* BiOF(001) on MgS(100): r2SCAN+rVV10 work of separation 1.17 J/m², shortest distance across 2.06 Å, interface dipole -0.727 eV
* Ti0.9La0.1O1.95/GaN stack: dielectric-dependent PBE0 (remark: a learned potential made the glass) theoretical insulator gap 4.75 eV